In experiments on TiO2 (phase not stated), the electron affinity is 4.2 eV (approximate, solar cell photoanode). According to GGA-PBEsol, the (10-11) face of hexagonal TiO2 in P6222, No. 180 (7.8 Å film) has an EA of 4.50 eV.
At the GGA-PBE level, the (311) face of fluorite-type SrF2 (10.6 Å film) shows an EA of 1.56 eV.